DFT results

DFT-PBEsol run on Ba4Mg4AlGa3 (space group I4mm) finished: mixing enthalpy with respect to P4/nmm BaMgGa and P4/nmm BaMgAl = 0.963 meV per atom